Calculated properties

C₁₃H₁₉ClO₃ (P2₁) | HSE06 | computed smallest direct gap 4.94 eV | computed fundamental gap including spin–orbit effects 4.89 eV
α-Dy₂Si₂O₇ | r2SCAN shifted to the HSE06 gap (remark: 4f levels left out) | direct absorption onset at α = 1 μm⁻¹ 7.00 eV | computed onset–gap separation (E_onset − E_gap) 0.53 eV | direct absorption onset at α = 10 μm⁻¹ 7.67 eV | direct optical absorption coefficient α at λ = 589 nm 0.00 per μm | theoretical maximum power conversion efficiency of a 0.5 μm thick solar cell from direct absorption 0.0 %
K₄OI₂ (I4/mmm) | r2SCAN+rVV10 shifted to the HSE06 gap | index of refraction at 589 nm for light polarized perpendicular to the c-axis 1.74 | refractive index nc at 589 nm 1.76
ZnAu₂SiTe₄ (I-42m) | r2SCAN+rVV10 | ΔHf -0.09 eV atom⁻¹
AgAu (I4₁/amd) | r²SCAN | N(EF) 0.25 per eV per atom
La2Au7Al3 (P2/m) | r²SCAN | reflectivity (450 nm) 42 % | reflectivity (550 nm) 56 % | reflectivity (633 nm) 60 % | reflectivity (650 nm) 61 %
MnAu₃Al (Cmcm) | r²SCAN | Mn-site μ_spin magnitude (incl. SOC) 4.12 Bohr magnetons
Nb6PtAl (Pm-3) | r²SCAN | reflectivity (450 nm) 63 % | reflectivity (550 nm) 63 % | reflectivity (633 nm) 65 % | reflectivity (650 nm) 66 %